Task: estimate the r2SCAN+U result for Ni2Mo3O8 in P63mc.
Answer: d_NN(Mo–O) 1.95 angstrom and d_NN(Ni–O) 1.96 angstrom

Q: What does r2SCAN+U give for Ni2As2O7 (nickel pyroarsenate) in P1, #1?
A: The d_NN(As–O) is 1.63 angstrom and the d_NN(Ni–O) is 1.97 angstrom.

Task: estimate the r2SCAN+U result for NaMnF4 in P21/c.
Answer: d_NN(Mn–F) 1.83 angstrom and d_NN(Na–F) 2.24 angstrom

Task: estimate the r2SCAN+rVV10 result for Hf3S8Sr2 in C2/m, #12.
Answer: d_NN(Hf–S) 2.48 angstrom and d_NN(Sr–S) 2.92 angstrom

Task: estimate the r2SCAN+rVV10 result for NaI·2H2O in P-1.
Answer: d_NN(O–H) 0.97 angstrom, d_NN(Na–O) 2.34 angstrom and d_NN(H–I) 2.57 angstrom

Q: What does r2SCAN+rVV10 give for MgMnSe2 in P-4m2, #115?
A: The d_NN(Mn–Se) is 2.53 angstrom and the d_NN(Mg–Se) is 2.56 angstrom.

Q: What does r2SCAN+U give for C2MgMnO6 in R-3, #148?
A: The d_NN(C–O) is 1.29 angstrom, the d_NN(Mg–O) is 2.09 angstrom and the d_NN(Mn–O) is 2.21 angstrom.

Task: estimate the r2SCAN result for Bi2F2O9Rb2Se3 in Cm, #8.
Answer: d_NN(Se–O) 1.69 angstrom, d_NN(Bi–F) 2.23 angstrom, d_NN(Bi–O) 2.30 angstrom and d_NN(Rb–F) 2.80 angstrom

Task: estimate the r2SCAN+rVV10 result for ordered ZnTe0.8S0.2 in Imm2, #44.
Answer: d_NN(Zn–S) 2.34 angstrom and d_NN(Zn–Te) 2.61 angstrom

Q: What does r2SCAN give for AgTeO2(NO3) in Pbcn?
A: The d_NN(N–O) is 1.25 angstrom, the d_NN(Te–O) is 1.93 angstrom and the d_NN(Ag–O) is 2.33 angstrom.

Q: What does r2SCAN give for Ba3O7Sc2 in I4/mmm, #139?
A: The d_NN(Sc–O) is 2.09 angstrom and the d_NN(Ba–O) is 2.65 angstrom.

Q: What does r2SCAN+U give for BCrF6In in P1, #1?
A: The d_NN(B–F) is 1.37 angstrom, the d_NN(Cr–F) is 1.92 angstrom and the d_NN(In–F) is 2.22 angstrom.

Q: What does r2SCAN give for NaSbF6 (sodium hexafluoroantimonate) in Fm-3m, #225?
A: The d_NN(Sb–F) is 1.89 angstrom and the d_NN(Na–F) is 2.27 angstrom.

Q: What does r2SCAN give for TaNiGe in Pnma?
A: The d_NN(Ni–Ge) is 2.32 angstrom and the d_NN(Ta–Ge) is 2.68 angstrom.

Q: What does r2SCAN give for Li4Ba3As4 in Immm?
A: The distance between nearest arsenic atoms is 2.48 angstrom, the d_NN(Li–As) is 2.79 angstrom, the d_NN(Li–Ba) is 3.31 angstrom and the d_NN(Ba–As) is 3.34 angstrom.

Q: What does r2SCAN give for AuLa3S7Si in P63, #173?
A: The d_NN(Si–S) is 2.11 angstrom, the d_NN(Au–S) is 2.43 angstrom and the d_NN(La–S) is 2.92 angstrom.